Simulation summary

ordered Hg0.25Zn0.75S (P3m1), (11-20) surface plane, 5.8 Å film | GGA-PBEsol | ionization energy 6.1 eV
beryllium zinc telluride BeZnTe2, thin film exposing the (010) face, about 8 Å thick ({11-20} on the underlying hexagonal axes), with Se for the outermost Te | HSE06 hybrid DFT | ionization energy 6.1 eV
magnesium titanium nitride MgTiN2 (R-3m), (11-20) surface plane, 13.5 Å film | HISS | ionization energy 4.9 eV
Al2 Bi1 Sb1, thin film exposing the (110) face, about 9 Å thick | GGA-PBEsol | ionization energy 4.6 eV